diamond cubic elemental silicon, (Ni_i–Zn_Si) defect complex, charge 0, spin 1, about C3v symmetry, nucleus: Si with 4 Si at 2.36 Å, 5.99 Å from the atom with the most spin, mean of 6 alike
functional: PBEsol on HSE06 geometries
remark: the ground state is unsure; the isotropic part lacks core polarization
isotropic ²⁹Si hyperfine coupling a: -6.45 MHz
axial ²⁹Si hyperfine coupling b (A∥ = a + 2b): -1.68 MHz

complex of In(CH3)Cl2 with In(CH3)2Cl formed when InCl3 and In(CH3)3 exchange ligands in the gas phase, in the singlet electronic state
functional: PW6B95-D3(BJ)//ωB97X-D3(BJ)
remark: not checked against measurements
enthalpy at 298 K relative to the separated reactants: -194.1 kJ/mol

hafnon (hafnium(IV) silicate), (H_i–Si_Hf) defect complex, most stable geometry for each charge state
functional: HSE06 hybrid DFT
remark: not checked against measurements
transition level above valence band (+2/+1): 0.34 eV
pressure coefficient of the transition level's height above the valence band (+2/+1): -10 meV/GPa
pressure coefficient of the transition level's depth below the conduction band (+2/+1): 34 meV/GPa

CF3C(O)2CC(CF3)O/Rh(100)
functional: rev-vdW-DF2
remark: this method missed its lab check
formation energy (against H2O(g), CH4(g), HF(g) and H2(g)): 9.24 eV

HfOF2 in the amorphous phase, reaction Hf(NMe2)2* + F* + Ga(NMe2)3(g) → Hf(NMe2)3* + GaF(NMe2)2(g) at a top Hf atom (originally bonded to 6 F), cell area 1.39 nm²
functional: RPBE//r2SCAN+rVV10
remark: not checked against measurements; one site of one small amorphous model
reaction energy of the ligand's uptake: 1.44 eV

OSG (SiCOH) with one methyl group per three Si atoms (modeled as Si30C10O55H30), reaction Si-CH3 + HBr → Si-Br + CH4 of one molecule with one Si-CH3 bond, bond with the minimum transition-state energy among those sampled
functional: PBE0-D3(BJ) on r2SCAN+rVV10 geometries
remark: barely checked against measurements; the glass is a bond-switching model; probably about 0.2 eV too low, to judge by coupled cluster on molecules
activation barrier (from the molecule's lowest state beside the bond): 1.78 eV

amorphous Ga-Zn oxide (Ga:Zn = 1:1), O atom (bonded to 1 Ga and 3 Zn; 3.48 Å from the defect) at interstitial H (charge -1; as H on metal; nearest metals Zn at 1.7 Å, Zn at 1.7 Å, Zn at 2.8 Å, Zn at 3.1 Å and Ga at 3.2 Å)
functional: HSE06 on r2SCAN geometries
remark: such values missed their lab check; a learned potential made the glass; usually not the lowest form at this charge
quadrupole coupling C_Q of ¹⁷O: 2.65 MHz

additional zinc atom in the amorphous GeO2 matrix, in the +1 charge state, mean over the most stable site of each cell
functional: r2SCAN meta-GGA
remark: this method missed its lab check; a learned potential made the glass; charge or spin leaves the guest in some cells
distance from Zn to its nearest atom: 1.92 Å

splitting of chemisorbed CH3N(CH2)CH2CH2N(CH3)CH3 into adsorbed CH3N(CH)CH2CH2N(CH3)CH3 and a hydrogen adatom on Al-terminated Ni2Al3(10-11)
functional: r2SCAN+rVV10//rev-vdW-DF2
remark: the same calculation in rev-vdW-DF2 missed its lab check; the barrier may be too low, as DFT didn't follow the whole path
activation barrier from the adsorbed reactant: 1.32 eV

hydroxylated monoclinic HfO2(-111), with 2.3 terminal OH and 2.3 bridging OH per nm², Hf atom (bonded to 4 O, and to 2 O of the surface) of intact adsorbed Hf(OtBu)4, coverage 0.57 per nm²
functional: HSE06 ΔSCF on r2SCAN+rVV10 geometries
remark: not checked against measurements; less sure for a transition metal in a compound
core-level Hf 4f7/2 binding-energy shift (relative to Hf bonded to 4 O in gaseous Hf(OtBu)4): 0.29 eV

tetragonal iridium(IV) oxide (P4_2/mnm), Sc diffusion by exchange with a vacancy, occupying the Ir lattice site, associated with a missing Ir atom
functional: optB86b-vdW on r2SCAN geometries
remark: not checked against measurements
solute-vacancy binding energy (positive if they attract): 0.02 eV

orthorhombic nickel monosilicide (Pnma), Ir diffusion by exchange with a vacancy, Ir_Si + V_Si start, lowest-energy pair with Ir on the Ni site, axes b < a < c
functional: RPBE on r2SCAN geometries
remark: not checked against measurements; activation energies built on it missed their lab check
migration barrier (along [010]): 1.48 eV
upper bound on the migration barrier (within the (100) plane): 1.71 eV
upper bound on the migration barrier (in all three dimensions): 1.97 eV
top of the highest hop in which the guest moves (above the lowest guest-vacancy pair): 1.48 eV

cubic wolfram (Pm-3n), P diffusing interstitially, rate-limiting transition state for 3D diffusion, P adjacent to 5 W
functional: r2SCAN meta-GGA
vibrational energy ħω of P in the fixed host (lower of two modes across the path): 43 meV
vibrational energy ħω of P in the fixed host (higher of two modes across the path): 80 meV

SiH2I2* → SiH2I* + I* on Si-terminated IrSi(011) (b < a < c) with 8.9 Cl nm⁻² preadsorbed, A = 1.57 nm²
functional: harmonic transition-state theory on rev-vdW-DF2
remark: this method missed its lab check on clean surfaces' barriers; DFT didn't follow the whole path
log10 of the backward rate constant in s⁻¹ (300 °C, per site at unit coverages): -4.2

an extra Mo atom in amorphous SrTiO3, charge +1, Fermi level at mid-gap, mean over cells' lowest sites
functional: DD-PBE0 on r2SCAN geometries
remark: not checked against measurements; a learned potential made the glass
solution energy (against a free Mo atom): -3.62 eV

gaseous V(OMe)2, name: dimethoxovanadium
functional: binary-encounter-Bethe (BEB) theory on G0W0 levels//ωB97X-D3(BJ)
remark: not checked against measurements
total electron-impact ionization cross section at 8 eV: 0.0418 Å²
total electron-impact ionization cross section at 10 eV: 0.351 Å²
total electron-impact ionization cross section at 12 eV: 1.12 Å²
total electron-impact ionization cross section at 15 eV: 2.49 Å²
total electron-impact ionization cross section at 20 eV: 5.43 Å²
total electron-impact ionization cross section at 30 eV: 9.61 Å²